Computed values

orthorhombic RuOBr2 (Immm)
functional: r²SCAN
net magnetization: 0.00 μB per atom